Calculated properties

TPSS gives orthorhombic VB (vanadium monoboride) [No. 62] a calculated band gap of 0.00 eV. Experimentally, VB (Cmcm) has a band gap of 0 eV (metallic, no gap).
r2SCAN gives orthorhombic ordered ReSTe0.5Se0.5 [No. 44] ((1+1) SL) a DOS near E_F (about ±0.4 eV) of 0.139 states/eV per atom.
r2SCAN gives tetragonal Zr4Co3Ga [No. 123] (remark: doubtful: it includes the strain energy of another functional's geometry) a ΔE_f of -0.35 eV/atom.
LDA gives orthorhombic TaNiPt [No. 38] ((1+1) SL) a DOS near E_F (about ±0.4 eV) of 0.488 states/eV per atom.